First-principles data

Calculations on ordered In0.5Al0.5P0.5As0.5 (space group R3m) (under biaxial strain of +3% in the (0001) plane) with GFN1-xTB (tight binding) yield a strain energy per atom of 14.54 meV/atom and an average in-plane stress (σ_xx + σ_yy)/2 (tensile > 0) of 3.203 GPa.
With r²SCAN, we obtain for Mn3Se2 (space group P4mm) (+6.75% shear strain between [100] and [001]) a magnetization M of 2.61 μB per atom.